| Compound | Space group | System | Functional | Remark | Result |
|---|---|---|---|---|---|
| monoclinic hafnium(IV) oxide | P2₁/c | Cu-C pair (Cuᵢ–C_O), charge 0, spin 1/2, on the O site with 4 Hf at a mean 2.20 Å, about C1 symmetry, nucleus: Hf with 6 O at 2.04 to 2.25 Å and 1 C at 2.33 Å, 2.33 Å from the atom with the most spin | PBEsol on HSE06 geometries | - | net spin on the atom (in its Voronoi cell) 0.072 electrons |
| atomic H adsorbed on Si-terminated NiSi2(111) precovered with 5.2 CH2CHCH2 per nm² | - | 1.15 nm² cell | rev-vdW-DF2 | the surface itself rearranges; the layer has a lower arrangement that the search missed; the search may have missed a lower arrangement of the layer | shortest bond from adsorbate H to surface Si 1.52 Å |
| threefold-coordinated N with a dangling bond (bonded to two Si and one Ga) near Si₃N₄/GaN interfaces on polar GaN faces | - | 1.5 Å into the amorphous Si3N4 from interface 1, the Ga face, (0001), of GaN against Si3N4, total charge +1, reaction: N-H + H on an anion → bare N + H2 | r2SCAN | one path at one site in one model; the reactants have a lower arrangement; only H's modes are counted; not checked against measurements | zero-point correction to the forward barrier (with hydrogen) -0.316 eV; zero-point correction to the forward barrier (with deuterium) -0.223 eV; zero-point correction to the reverse barrier (with hydrogen) -0.111 eV; zero-point correction to the reverse barrier (with deuterium) -0.078 eV; zero-point correction to the reaction energy (with hydrogen) -0.205 eV; zero-point correction to the reaction energy (with deuterium) -0.145 eV |
| hexagonal La₂O₃(0001) hydroxylated to 10.0 OH groups/nm² | - | N atom (in C6H17HfN2O; bonded to 2 C and Hf; accepting an H bond from O; one of 2 alike) of the adsorbed product of the step O-Hf(NEtMe)3* + H2O → O-Hf(NEtMe)2(OH)* + HNEtMe (earlier: Hf(NEtMe)4 binds at O-H and loses NEtMe as HNEtMe), coverage 0.83 per nm² | PBEsol ΔSCF on r2SCAN+rVV10 geometries | its lab check passed, but had no case like this; one of several forms of this termination; the surface is metastable, as it has a lower form; the product may have lower forms; a little less sure, as it converged slowly | core-level N 1s binding energy (from the vacuum level of the adsorbate-free surface, calibrated to one measured line) 401.10 eV |
| the reaction AlH2(acac)* → AlH2* + acac* on Al/Cu-terminated θ-CuAl2(101) | - | acac: acetylacetonate | harmonic transition-state theory on optB88-vdW//rev-vdW-DF2 | the same calculation in rev-vdW-DF2 missed its lab check on barriers; DFT didn't follow the whole path | log10 of the forward rate constant in s⁻¹ (200 °C) 3.2; log10 of the forward rate constant in s⁻¹ (300 °C) 5.1; log10 of the forward rate constant in s⁻¹ (400 °C) 6.5; log10 of the backward rate constant in s⁻¹ (300 °C, per site at unit coverages) 8.6; log10 of the reaction probability per collision from the gas (300 °C) -0.6 |
| transition state of the gas-phase protolysis Ni(CH2CHCH2)Cp + CH3CH(CH3)OH → Ni(CH3CH(CH3)O)Cp + CH3CHCH2 | - | triplet path | ωB97X-D3(BJ) | - | magnitude of the imaginary frequency 1453 cm-1; total Hirshfeld charge on the first reactant's atoms 0.03 e; net spin population on the first reactant's atoms 1.88 |
| tin on the zinc site near the interface of a-Al₂O₃ on a-InGaZn₄O₇ | - | 2.7 Å into the amorphous InGaZn4O7 from interface 2, at a site bonded to 4 O | HISS | one site in one model; the glass itself may hold the carrier; not converged with the cell's size; the same calculation in HSE06 missed its lab check | transition level above valence band of amorphous InGaZn4O7 (+2/0) 2.91 eV |
| elementary step SiF₃* + * → SiF₂* + F* on Rh(100) | - | - | rev-vdW-DF2 | not checked against measurements | reaction energy (each species adsorbed separately) 0.69 eV |
| 4H-carborundum | P6₃mc | Mg-Mg pair (Mg_Si–Mg_Si), 4H polytype, charge 0, spin 2, on the hexagonal site of Si and the quasi-cubic site of Si, about C1 symmetry, nucleus: Mg with 4 C at 2.05 to 2.15 Å, part of the defect, 2.09 Å from the atom with the most spin | HSE06 | a state with opposed spins is lower; the ground state is unsure; the isotropic part lacks core polarization | principal ²⁵Mg hyperfine value (smallest in size) 1.72 MHz; principal ²⁵Mg hyperfine value (middle in size) 3.11 MHz; principal ²⁵Mg hyperfine value (largest in size) 4.47 MHz |
| HfZrO₄ (hafnium zirconate) | Pc | Cr at the Hf position, net spin 1 μB at charge +1 and 2 μB at charge 0 | HISS | such values missed their lab check | relaxation energy (charge +1, from the geometry of charge 0) 1.15 eV; Huang Rhys factor (charge +1, from the geometry of charge 0) 31; effective phonon energy (charge +1, along the +1/0 configuration coordinate) 31 meV; relaxation energy (charge 0, from the geometry of charge +1) 1.47 eV; Huang Rhys factor (charge 0, from the geometry of charge +1) 44; effective phonon energy (charge 0, along the +1/0 configuration coordinate) 29 meV |
| beta-gallium sesquioxide | C2/m | N in an interstitial position, neutral, 1 unpaired electron, 1e20 defects/cm³, averaged over directions | PBEsol (partly with r2SCAN force constants) + T-matrix and Boltzmann transport | the same calculation in r2SCAN missed its lab check; leaves out scattering by the defect's spin or reorientation | lattice thermal conductivity at 300 K (free paths limited by boundaries to 20 nm) 5.25 W/(m K); lattice thermal conductivity at 300 K (free paths limited by boundaries to 100 nm) 8.34 W/(m K); lattice thermal conductivity at 300 K (free paths limited by boundaries to 1000 nm) 12.5 W/(m K) |
| adsorbed ZrCl₄ on Si(111):OH with every surface Si site bearing one OH | - | coverage 0.87 per nm², intact | ωB97M-V//r2SCAN+rVV10 | not checked against measurements; an idealized termination; at best metastable, as a reacted form is lower in r2SCAN+rVV10 | adsorption energy (negative if bound) -1.22 eV |
| amorphous In-Ga-Zn oxide (In:Ga:Zn = 2:3:1) | - | O atom (bonded to 1 In and 2 Ga; to 1 In and 3 Ga without the defect; 3.68 Å from the defect) at an O vacancy holding two H (charge +2; as one H on metal and a hydroxyl; the missing O was bonded to 2 In and 2 Ga; nearest metals Ga at 1.9 Å, Ga at 2.4 Å, In at 2.5 Å, In at 3.0 Å and In at 3.4 Å) | LAK on r2SCAN geometries | such values missed their lab check; a learned potential made the glass | quadrupole coupling C_Q of ¹⁷O 4.74 MHz |
| Ru (elemental ruthenium) | P6₃/mmc | randomly distributed Mn_Ru substitutional defects, 12.0 per 100 lattice sites, begun with parallel moments, atoms at rest, averaged over directions, two spin channels in parallel | r2SCAN + Kubo-Greenwood on PBEsol geometries | spin mixing could raise it; functionals differ widely on it; some moments ended antiparallel, which may not be the lowest order; this functional tends to overestimate metals' moments | residual resistivity 26.5 μΩ cm; residual resistivity per defect concentration 2.2 μΩ cm per % of sites |
| near-interfacial V_O defect with one H atom added, a-HfO₂ on a-SiO₂ | - | 2.0 Å into the amorphous HfO2 from interface 1 | HSE06 | one site in one model; the passivant doesn't stay bonded at the defect; a nearby site is lower; a lower state of another sort isn't counted; includes a wider rearrangement of the stack; this method missed its lab check | transition level above valence band of amorphous HfO2 (+3/+1) 2.60 eV |
| borophosphosilicate glass with three B and two P to 14 Si (modelled as Si28B6P4O75) | - | reaction Si-O + HBr → Si-Br + H-O of one molecule with one Si-O bond, at one 1.62 Å bond picked for a low transition state, with the attacked Si bonded to 4 O, and the leaving O to 1 B and 1 Si at an angle of 123° to the bond | rev-vdW-DF2 on r2SCAN+rVV10 geometries | barely checked against measurements; the glass is a bond-switching model; probably about 0.2 eV too low, to judge by coupled cluster on molecules; a higher saddle may lie on the way | transition-state energy (relative to the free gas and the empty glass) 0.65 eV; activation barrier (from the molecule's lowest state beside the bond) 0.88 eV |
| gas-phase dissociation MnCp(CO)(CNMe) → MnCp(CNMe) + CO | - | CNMe: methyl isocyanide | r2SCAN-D4//ωB97X-D3(BJ) | not checked against measurements; a ground state's spin is unsure | bond dissociation energy at 0 K 1.50 eV |
| rearranged, otherwise bare β-Si₃N₄(0001) slab with Cl adatoms at an areal density of 12.0 nm⁻² | - | 1.50 nm² cell | r2SCAN+rVV10 | a rebuilt layer, which a real surface needn't reach | mean Bader charge (added Cl bonded to 1 Si) -0.77 e; mean Cl-Si bond length (added Cl bonded to 1 Si) 2.025 Å |
| short-circuited VN(111)/Pca2_1-Hf₀.₅Zr₀.₅O₂(001)/VN(111) heterostructure with each electrode terminated by its V plane | - | 8 cation planes thick, ordered alloy, rock-salt VN strained to fit the film, abrupt single-domain model, polarization counted from cubic fluorite, polarized from bottom to top, with one O moved from the film's outermost layer into the electrode at the bottom interface, one per 79 Å², neutral cell, planes counted from the interface that the polarization points away from | r2SCAN+rVV10 | not checked against measurements; an electrode reconstructed; the defect may be spread over several sites | density of states at the Fermi level in cation plane 1 0.084 per eV per cation; density of states at the Fermi level in cation plane 2 0.0044 per eV per cation; density of states at the Fermi level in cation plane 3 0.00038 per eV per cation; density of states at the Fermi level in cation plane 4 2.7e-05 per eV per cation; density of states at the Fermi level in cation plane 5 5.6e-05 per eV per cation; density of states at the Fermi level in cation plane 6 0.00067 per eV per cation |
| ligand exchange between ReCl₅ and SiH₃N(CH₃)₂ to give Re(N(CH₃)₂)Cl₄ and SiH₃Cl in the gas phase | - | - | transition-state theory with Eckart tunneling on PW6B95-D3(BJ)//ωB97X-D3(BJ) | not checked against measurements; overstated, as the saddle lies below the reactants; strong spin-orbit coupling is left out | log10 of the rate constant in cm³ molecule⁻¹ s⁻¹ (100 °C, high-pressure limit) -15.4; log10 of the rate constant in cm³ molecule⁻¹ s⁻¹ (200 °C, high-pressure limit) -15.6; log10 of the rate constant in cm³ molecule⁻¹ s⁻¹ (300 °C, high-pressure limit) -15.6; log10 of the rate constant in cm³ molecule⁻¹ s⁻¹ (400 °C, high-pressure limit) -15.7 |
| α-cristobalite SiO2(101) with 4.9 single silanols per nm² | - | reaction Zn-O-H* + SiH(NMe2)3 → Zn-O-SiH(NMe2)2* + HNMe2 (next cycle's ligand exchange; following O-H* + ZnMe2 → O-ZnMe* + CH4 and then O-ZnMe* + H2O → O-Zn(OH)* + CH4; the grafted Zn is bonded to one O and one OH of the surface), 1.63 nm² cell | rev-vdW-DF2//r2SCAN+rVV10 | not checked against measurements; includes a rearrangement of the surface; other bonds change too; the reference surface relaxed to a lower form | adsorption energy before reaction (negative if bound) -0.96 eV |
| WN (tungsten mononitride) | Pm-3m | Ge at the N position | r2SCAN | - | Bader charge of Ge 1.13 e; magnetic moment of Ge 0 μB; relaxation volume 9.3 Å³; shortest Ge-N distance 2.01 Å |
| reconstructed amorphous Al₂O₃ with OH | - | recoil ejection of H from the surface, kick along the outward normal to the H atom, which has 1 H-O bond to the surface and is outermost, 1.11 nm² cell at 0 K, one trajectory after a recoil of 6.896 eV | r2SCAN molecular dynamics | a learned potential made the glass | greatest force pulling the H back 5.35 eV/Å; rise of the H at the greatest force 0.79 Å; angle of its flight from the normal (as the H comes clear) 68 degrees; kinetic energy of its lateral motion (as the H comes clear) 1.02 eV; kinetic energy of the slab (as the H comes clear) 0.15 eV; largest displacement in the slab (as the H comes clear) 0.23 Å |
| MoO₂I₂* + Al* → MoO₂I* + AlI* on Mo(110) (14.3 Al/nm² precoverage) | - | 1.12 nm² cell | harmonic transition-state theory on RPBE//rev-vdW-DF2 | it may split as it lands; only an estimate, as no saddle converged; may be too fast, as any rise to the separated fragments isn't counted | log10 of the forward rate constant in s⁻¹ (200 °C, per site at unit coverages) 7.2; log10 of the forward rate constant in s⁻¹ (300 °C, per site at unit coverages) 8.1; log10 of the forward rate constant in s⁻¹ (400 °C, per site at unit coverages) 8.7 |
| W (wolfram) | Im-3m | randomly distributed Ga_W substitutional defects, 3.0 per 100 lattice sites, atoms at rest, averaged over directions | LDA + Kubo-Greenwood on PBEsol geometries | spin-orbit coupling, which is left out, would probably raise it | residual resistivity 23.6 μΩ cm; residual resistivity per defect concentration 7.9 μΩ cm per % of sites |
| phosphorus in fcc copper at the (111)/(-1-15)[1-10] asymmetric tilt boundary (Σ = 9) | - | one solute atom per 1.00 nm² | PBEsol | only its sign in r2SCAN was checked against measurements | Rice-Wang change in the work of separation per solute atom (negative if embrittling) (solute at its most stable site on either fracture surface) -0.66 eV |
| V2N | P-31m | B trapped at a vacancy of N, the lowest of the inequivalent N sites, B next to 6 V, including the vacancy's formation, B taken from α-rhombohedral B, removed N referred to the pure element | r2SCAN | not checked against measurements | solution energy (without zero-point energy) 2.17 eV |
| gaseous La(NCO)3⁻ | - | doublet, anion of: tris(isocyanato)lanthanum | ωB97X-D3(BJ) | - | Hirshfeld charge on the La atom 0.61 e; Hirshfeld charge on each isocyanato ligand -0.54 e; Hirshfeld spin population on the La atom 0.93; Hirshfeld spin population on each isocyanato ligand 0.02 |
| the aqueous cleavage of the Ga-O bond of Ga(OH)2(H2O)-OZn(OH)(H2O)2 (a cluster model of an oxide of In, Ga, Zn or Sn, such as IGZO or ITO) by HF with H3O⁺ | - | 3 further explicit waters, etchant at 1 mol/L, its parts already together, a path on which the metal first binds the new group | ωB97M-V/C-PCM//B3LYP-D4 | this method missed its lab check; includes the metal's uptake of water; the metal may hold too few waters; forms with a further bridge, which can be much lower, were left out | Gibbs energy of the reactant complex relative to the separated reactants (25 °C) -96.9 kJ/mol; Gibbs energy of the first transition state relative to the separated reactants (Ga-F forms, 25 °C) -74.1 kJ/mol; Gibbs energy of the second transition state relative to the separated reactants (Ga-O breaks and 2 H transfers, 25 °C) -69.7 kJ/mol |
| Ru diffusion along the coincidence interface of Cu(111) with Ru(0001) | - | matched at 13:12 surface cells, rotated by 16.1°, Ru strained by -2.7% and -2.7% | RPBE | the same calculation in r2SCAN missed its lab check; an idealized interface | migration barrier of the pair of substitutional Ru and a vacancy on Cu sites (along [-101]) 0.86 eV; migration barrier of the pair of substitutional Ru and a vacancy on Cu sites (along [1-21]) 0.86 eV |
| SrF2(111) | - | reaction Sr* + 2 F* + PEt3(g) → Sr vacancy + SrF2(PEt3)(g) at a top Sr atom (originally bonded to 7 F), 1.29 nm² cell | r2SCAN+rVV10 | not checked against measurements | overall reaction energy per atom removed 5.94 eV |
| 4H-SiC slab with SiO₂-covered polar surfaces | - | O atom (bonded to 3 Si at 1.74 to 1.81 Å; 4.7 Å from the defect's centre; 5.6 Å into the amorphous SiO2 from the interface at the C face (000-1) of 4H-SiC) at an O vacancy (charge +2; 2.5 Å into the amorphous SiO2 from the interface at the C face (000-1) of 4H-SiC) in a stack | HSE06 ΔSCF | atoms' shifts narrowly missed their lab check; one small model of the interface; atoms move off their sites; not converged with the cell's size | core-level O 1s binding-energy shift (relative to the mean line inside the amorphous SiO2 without the defect) 2.98 eV |